When a tantalum-for-zirconium substitution (Ta_Zr) in Zr2IrNi3Si4 (space group P-4m2) (substitution level 1/8) is calculated with DFT-PBEsol, the energy of substitution is 1.9 eV.
We ran mBEEF on a bismuth-for-cobalt substitution (Bi_Co) in TiCoSi (space group P-62m) (substitution level 1/9) (remark: doubtful: it includes the strain energy of another functional's geometry) and found that its energy of substitution is 3.8 eV.
We ran DFT-PBEsol on a manganese-for-cobalt substitution (Mn_Co) (6-fold site) in Co2Al5 (space group P6_3/mmc) (substitution level 1/8) and found that its energy of substitution is 1.7 eV.
We ran OFR2 on a tungsten-for-hafnium substitution (W_Hf) in HfRuGa5 (space group P4/mmm) (substitution level 1/4) (remark: doubtful: it includes the strain energy of another functional's geometry) and found that its energy of substitution is 2.7 eV.
When an aluminum-for-zinc substitution (Al_Zn) (site 1 of 2) in Cd4Zn2STe5 (space group P1) (substitution level 1/6) is calculated with DFT-PBEsol, the energy of substitution is 0.8 eV.
We ran DFT-r2SCAN on Mg substituting for In (site 2 of 2) in In2Al3PAs4 (space group R3m) (1 in 8) and found that its energy of substitution is -0.1 eV.
We ran DFT-HSE06 on an indium-for-cadmium substitution (In_Cd) in CdZn3Se3Te (space group R3m) (substitution level 1/4) (remark: doubtful: it includes the strain energy of another functional's geometry) and found that its energy of substitution is 1.4 eV.
We ran optB88-vdW on a bismuth-for-selenium substitution (Bi_Se) (site 3 of 4) in Hf3TiSe4Te4 (space group P3m1) (substitution level 1/12) (remark: doubtful: it includes the strain energy of another functional's geometry) and found that its energy of substitution is 2.9 eV.
When Cd substituting for Al (site 1 of 3) in Al3B3P4As2 (space group Cm) (1 in 6) is calculated with r²SCAN+rVV10, the energy of substitution is 1.6 eV.
We ran PET-OMat-S (machine-learned potential) on an iridium-for-platinum substitution (Ir_Pt) (next to 2 Ag and 10 Pt) in Pt13Ag3 (space group P-6m2) (substitution level 1/26) and found that its energy of substitution is 0.5 eV.
When a germanium-for-arsenic substitution (Ge_As) (next to 1 Cs, 3 K and 7 Rb) in CsRb3K2As2 (space group P3m1) (substitution level 1/8) is calculated with DFT (LDA) (remark: doubtful: it includes the strain energy of another functional's geometry), the energy of substitution is 2.0 eV.
We ran DFT-r2SCAN on a gallium-for-mercury substitution (Ga_Hg) in In4HgSeTe2 (space group P2/m) (substitution level 1/4) and found that its energy of substitution is 0.2 eV.
When a cobalt-for-copper substitution (Co_Cu) in La3Cu4Al4 (space group I-42m) (substitution level 1/12) is calculated with r²SCAN+rVV10 (remark: doubtful: it includes the strain energy of another functional's geometry), the energy of substitution is 0.6 eV.
We ran DFT-HSE06 on a gallium-for-tin substitution (Ga_Sn) (next to 3 Mg and 6 Yb) in YbMgSn (space group P31m) (substitution level 1/9) (remark: doubtful: it includes the strain energy of another functional's geometry) and found that its energy of substitution is 0.9 eV.
When N substituting for S (site 1 of 3) in PdNb2S6 (space group C2/m) (1 in 18) is calculated with HSE06+D3(BJ), the energy of substitution is 2.9 eV.
We ran DFT-HSE06 on Pd substituting for Pt (site 2 of 3) in ZrTi4Pt3Si8 (space group Pm) (1 in 6) and found that its energy of substitution is 0.1 eV.